Hf4GaC2Se (P-6m2), neutral C vacancy, 32-atom cell, from the pure elements by r2SCAN → formation energy 3.68 eV
Ti4SiC2Sb (P-6m2), neutral Sb-on-Ti antisite (site 1 of 2), 32-atom cell, from the pure elements by r2SCAN → formation energy 5.44 eV
MgZn2O3 (P-3m1, no. 164), neutral zinc vacancy, 24-atom simulation cell, with respect to the elemental phases by LDA (remark: doubtful: it includes the strain energy of another functional's geometry) → formation energy 5.03 eV
Ba2ScTiO6 (Fm-3m), neutral O vacancy, 30-atom cell, from the pure elements by HSE06 (remark: doubtful: it includes the strain energy of another functional's geometry) → formation energy -1.24 eV
Nb2WVS8 (Pmm2), neutral V-on-Nb antisite (site 2 of 2), 24-atom cell, from the pure elements by HSE06+D3(BJ) (remark: doubtful: it includes the strain energy of another functional's geometry) → formation energy -0.27 eV
Ba2TiRuO6 (P4/mmm, no. 123), neutral oxygen vacancy (next to 1 Ru and 1 Ti), 40-atom simulation cell, with respect to the elemental phases by PBEsol → formation energy 3.97 eV
Ta4Ga2N (Pbam, no. 55), neutral gallium vacancy, 28-atom simulation cell, with respect to the elemental phases by PBEsol → formation energy 3.43 eV
Ag4CuAl3 (P2/m, no. 10), neutral aluminum vacancy (next to 8 Ag and 4 Al), 32-atom simulation cell, with respect to the elemental phases by PET-OMAD-S (machine-learned potential) → formation energy 0.59 eV
Al4As3Sb (Amm2, no. 38), neutral antimony vacancy, 48-atom simulation cell, with respect to the elemental phases by PBEsol → formation energy 2.69 eV
InGa5Al2Sb8 (P1, no. 1), neutral indium-on-aluminum antisite defect (site 1 of 2), 32-atom simulation cell, with respect to the elemental phases by PET-OMat-S (machine-learned potential) → formation energy 0.20 eV
Mg5Au4Ge (P4/mmm, no. 123), neutral magnesium vacancy (site 3 of 3), 40-atom simulation cell, with respect to the elemental phases by r²SCAN+SOC (remark: doubtful: it includes the strain energy of another functional's geometry) → formation energy 1.31 eV
TiW (Pmmn, no. 59), neutral tungsten vacancy (next to 4 Ti and 4 W), 32-atom cell, Ti-rich growth conditions by r²SCAN+D3(BJ) (remark: doubtful: it includes the strain energy of another functional's geometry) → formation energy 2.78 eV
MgAg12Sn3 (P4/mmm, no. 123), neutral silver vacancy (site 4 of 5), 32-atom simulation cell, with respect to the elemental phases by PET-OMat-S (machine-learned potential) → formation energy 0.55 eV
Ag9Cu3Sn4 (Pm), neutral Ag vacancy (site 2 of 9), 32-atom cell, from the pure elements by OFR2 (remark: doubtful: it includes the strain energy of another functional's geometry) → formation energy 0.47 eV
In3BiTe4 (I4/mmm, no. 139), neutral bismuth vacancy, 32-atom simulation cell, with respect to the elemental phases by LDA (remark: doubtful: it includes the strain energy of another functional's geometry) → formation energy 0.41 eV
TiRu3Al2 (P4/mmm), neutral Ru-on-Al antisite, 24-atom cell, from the pure elements by MACE-MPA-0 (machine-learned potential) → formation energy 2.22 eV
Ga5NP2As2 (Imm2, no. 44), neutral phosphorus vacancy, 30-atom simulation cell, with respect to the elemental phases by HSE06 (remark: doubtful: it includes the strain energy of another functional's geometry) → formation energy 3.41 eV
IrCo2Ni (I-4m2), neutral Co vacancy (site 1 of 2), 32-atom cell, from the pure elements by r2SCAN → formation energy 1.86 eV
WTi3Mo2C6 (C2/m, no. 12), neutral titanium vacancy (site 2 of 2), 36-atom simulation cell, with respect to the elemental phases by PET-MAD-S 1.6 (machine-learned potential) → formation energy 4.84 eV
HfAt4 (P-1, no. 2), neutral astatine vacancy (1-fold site), 30-atom cell, Hf-rich growth conditions by rVV10 → formation energy 1.20 eV
LaLuAl2O6 (Imm2, no. 44), neutral lutetium vacancy, 40-atom simulation cell, with respect to the elemental phases by PBEsol → formation energy 11.89 eV
VCo2Ga3 (P4/mmm, no. 123), neutral vanadium-on-cobalt antisite defect, 24-atom simulation cell, with respect to the elemental phases by PET-OMat-S (machine-learned potential) → formation energy 1.03 eV
Sr2NiGe (R3m, no. 160), neutral strontium vacancy (site 1 of 2), 28-atom simulation cell, with respect to the elemental phases by HSE06 (remark: doubtful: it includes the strain energy of another functional's geometry) → formation energy 2.23 eV
MnAu14Ge (Amm2, no. 38), neutral gold vacancy (site 6 of 7), 32-atom simulation cell, with respect to the elemental phases by HSE06 (remark: doubtful: it includes the strain energy of another functional's geometry) → formation energy 0.61 eV
Ca2ZnGa3Al4 (P-4m2, no. 115), neutral aluminum-on-gallium antisite defect (4-fold site), 30-atom simulation cell, with respect to the elemental phases by r²SCAN+D4 → formation energy 0.26 eV
Ga4BAs5 (R3m, no. 160), neutral gallium vacancy (site 1 of 4), 40-atom simulation cell, with respect to the elemental phases by r2SCAN (remark: doubtful: two programs disagree under PBEsol) → formation energy 2.99 eV
La5Sn3Cl (P63/mcm), neutral N interstitial, 36-atom cell, from the pure elements by r2SCAN → formation energy -1.24 eV
ZrTiNbN3 (C2/c, no. 15), neutral niobium-on-zirconium antisite defect, 36-atom simulation cell, with respect to the elemental phases by PET-MAD-S 1.6 (machine-learned potential) → formation energy 1.35 eV
Ru3CoNi2Al6 (I4/mmm), neutral Co-on-Ru antisite (site 2 of 2), 24-atom cell, from the pure elements by HSE06 (remark: doubtful: it includes the strain energy of another functional's geometry) → formation energy 1.33 eV
SrVZnF6 (P312, no. 149), neutral copper at an interstitial site, 27-atom simulation cell, with respect to the elemental phases by PBEsol → formation energy 2.56 eV
AgCu2Al (P4mm, no. 99), neutral aluminum vacancy, 32-atom simulation cell, with respect to the elemental phases by PET-MAD-S 1.6 (machine-learned potential) → formation energy 1.26 eV
TiNb2As (P1, no. 1), neutral niobium-on-arsenic antisite defect, 32-atom simulation cell, with respect to the elemental phases by PET-OMat-S (machine-learned potential) → formation energy 3.62 eV